* ScNbSe4 (P2/m): rVV10 DOS near E_F (about ±0.2 eV) 0.218 states/eV per atom
* B2 MgSc (Pm-3m), (110) surface, 10.1 Å film: r2SCAN meta-GGA E_vac − E_F 3.81 eV
* (1 0 0) NbBiTe4 surface (Pmn21), 7.6 Å thick layer: DFT (PBE) (remark: doubtful: it includes the strain energy of another functional's geometry) E_surf 0.16 J/m^2
* Ga6P3SbAs2 (C2): DFT (PBE) direction-averaged hole mass m_h (harmonic mean) 0.099 m₀, G_VRH 42.72 GPa, Young's modulus E in the Hill approximation 105.0 GPa, maximum zone-centre vibrational frequency of the computational cell 334.6 cm⁻¹, ΔH_mix relative to Ga2PSb (P-4m2) and Ga2PAs (P-4m2) 4.316 meV per atom, Poisson's ratio (Hill) 0.229
* (1 0 0) MoWSi4 surface (C2/m), 8.1 Å thick layer: DFT (PBE) E_vac − E_F 4.53 eV
* GaAlN2 (Cm): HSE06@PBE theoretical bandgap 4.15 eV
* (1 1 0) aluminum arsenide surface, 10.1 Å thick layer: HSE06@PBE electron affinity 4.29 eV [observed: AlAs (zincblende, F-43m): electron affinity 3.5 eV (298 K)]
* Ni3Co4Mn (P-4m2), Vac_Ni[0] center (next to 8 Co, 2 Mn and 2 Ni), periodic cell with 32 atoms: DFT (PBEsol) mean radial displacement of the defect's first coordination shell (positive outward) -0.028 angstrom, largest host-atom relaxation distance 0.059 angstrom
* InN (F-43m), (110) surface, 8.9 Å film: HSE06 hybrid DFT theoretical minimum vertical band gap 1.132 eV [observed: bulk InN (zincblende, F-43m): band gap 0.61 eV (direct)]
* Nb2YLaO8 (C2), Zr_Nb center (site 2 of 2), 25% Zr substitution: DFT (PBEsol) net magnetic moment of the simulation cell (spin only) 0.902 μ_B, maximum spin magnetic moment on a single atom 0.145 μ_B
* Al5InSb6 (C222), H_i[0] center, 24-atom cell, chemical potentials of the pure elements: TPSS (remark: doubtful: it includes the strain energy of another functional's geometry) formation enthalpy 1.23 eV
* Cu2InAlO4 (R-3m), neutral Cu vacancy, 32-atom cell, from the pure elements: SevenNet-0 (machine-learned potential) formation enthalpy 0.82 eV